Simulation summary

We ran vdW-DF3-opt2 on Zn$_{2}$AgLa (Fm$\bar{3}$m) and found that its DOS within ~0.4 eV of E$_{F}$ is 0.473 states/eV per atom.
When aluminum on the germanium site (Al$_{Ge}$) (6-fold site) in V$_{10}$Ge$_{7}$ (P$\bar{3}$1m) (14.3% Al) is calculated with DFT-PBEsol, the DOS within ~0.4 eV of E$_{F}$ is 0.774 states/eV per atom.
When oxygen on the sulfur site (O$_{S}$) in Cu$_{3}$AsS$_{4}$ (P$\bar{4}$3m) (1 in 16) is calculated with BEEF-vdW, the DOS within ~0.4 eV of E$_{F}$ is 0.382 states/eV per atom.
When fluorine on the nitrogen site (F$_{N}$) in Ti$_{4}$N (Pm$\bar{3}$m) (25% F) is calculated with DFT-r2SCAN, the DOS within ~0.4 eV of E$_{F}$ is 0.850 states/eV per atom.
We ran DFT-HSE06 on Pb substituting for Si (site 3 of 3) in Sr2Pd3ZnSi4 (C222) (1 in 12) and found that its DOS within ~0.4 eV of E$_{F}$ is 0.320 states/eV per atom.
We ran HSE03 on OsPuB$_{4}$ (Cmmm) (remark: not the ground state) and found that its DOS within ~0.4 eV of E$_{F}$ is 0.148 states/eV per atom, its spin polarization P close to the Fermi level is 27.94 % and its highest spin magnetic moment among all atomic sites is 4.413 μ_B.
When tantalum on the titanium site (Ta$_{Ti}$) in In$_{2}$V$_{3}$TiC$_{2}$ (P3m1) (1 in 4) is calculated with DFT-PBEsol, the DOS within ~0.4 eV of E$_{F}$ is 0.611 states/eV per atom.
We ran DFT-HSE06 on a neutral tin vacancy defect (Vac$_{Sn}$) in Sn$_{6}$CuPd$_{12}$ (R$\bar{3}$) (38-atom cell) and found that its DOS within ~0.4 eV of E$_{F}$ is 0.290 states/eV per atom.
When a neutral platinum vacancy defect (Vac$_{Pt}$) (site 3 of 5) in AgPt$_{12}$Mg$_{3}$ (P4/mmm) (32-atom cell) is calculated with DFT-HSE06, the DOS within ~0.4 eV of E$_{F}$ is 0.600 states/eV per atom.
We ran WC on dizirconium silicide (I4/mcm) and found that its DOS within ~0.4 eV of E$_{F}$ is 0.615 states/eV per atom.
We ran DFT-PBEsol on Ca substituting for Yb (site 1 of 3) in Yb7Au3 (P63mc) (1 in 28) and found that its DOS within ~0.4 eV of E$_{F}$ is 6.377 states/eV per atom.
When a neutral Zr vacancy (site 3 of 3) in ZrTaC2 (P3m1) (36-atom cell) is calculated with r²SCAN+SOC, the DOS within ~0.4 eV of E$_{F}$ is 0.242 states/eV per atom.
We ran OFR2 on Rh substituting for Nb in NbIr (P4/mmm) (25% Rh) and found that its DOS within ~0.4 eV of E$_{F}$ is 0.570 states/eV per atom.
When a neutral gallium-on-aluminum antisite (Ga$_{Al}$) in AlGa$_{3}$NAs$_{3}$ (Pmm2) (32-atom cell) is calculated with DFT-PBEsol, the DOS within ~0.4 eV of E$_{F}$ is 0.059 states/eV per atom.
We ran HSE06+D3(BJ) on a neutral sulfur vacancy defect (Vac$_{S}$) (site 7 of 10) in NbSn$_{3}$TiS$_{10}$ (P3m1) (45-atom cell) and found that its DOS within ~0.4 eV of E$_{F}$ is 0.141 states/eV per atom.
When tungsten on the tantalum site (W$_{Ta}$) in MoTa$_{2}$Ti (Immm) (1 in 18) is calculated with r²SCAN+rVV10, the DOS within ~0.4 eV of E$_{F}$ is 1.069 states/eV per atom.
We ran rev-vdW-DF2 on bromine on the selenium site (Br$_{Se}$) (site 1 of 6) in WTaSSe$_{3}$ (Cm) (1 in 12) and found that its DOS within ~0.4 eV of E$_{F}$ is 0.259 states/eV per atom.
When Pb substituting for Zr in ZrTi2N3 (P-3m1) (1 in 8) is calculated with optB88-vdW, the DOS within ~0.4 eV of E$_{F}$ is 0.400 states/eV per atom.
When a neutral molybdenum vacancy defect (Vac$_{Mo}$) in MoTiGe$_{4}$ (C2/m) (36-atom cell) is calculated with DFT (LDA), the DOS within ~0.4 eV of E$_{F}$ is 0.499 states/eV per atom.
When silver on the ruthenium site (Ag$_{Ru}$) (site 3 of 5) in RhRu$_{3}$ (P$\bar{6}$m2) (11.1% Ag) is calculated with SCAN, the DOS within ~0.4 eV of E$_{F}$ is 0.856 states/eV per atom.
When palladium on the gold site (Pd$_{Au}$) in AgAuMg$_{2}$ (Fm$\bar{3}$m) (1 in 16) is calculated with r²SCAN+D3(BJ) (remark: doubtful), the DOS within ~0.4 eV of E$_{F}$ is 0.246 states/eV per atom.
When CuPt$_{6}$Fe (Fm$\bar{3}$m) is calculated with DFT-PBEsol (remark: not the ground state), the DOS within ~0.4 eV of E$_{F}$ is 0.918 states/eV per atom, the spin polarization P close to the Fermi level is -14.30 % and the highest spin magnetic moment among all atomic sites is 3.197 μ_B.
We ran OFR2 on a neutral zirconium interstitial (Zr$_{i}$) in Ti$_{4}$Zr$_{3}$As$_{4}$ (Immm) (33-atom cell) and found that its DOS within ~0.4 eV of E$_{F}$ is 0.607 states/eV per atom.
When a neutral copper vacancy defect (Vac$_{Cu}$) in Cu$_{2}$AgCl$_{4}$ (P$\bar{4}$2m) (28-atom cell) is calculated with vdW-DF, the DOS within ~0.4 eV of E$_{F}$ is 1.306 states/eV per atom.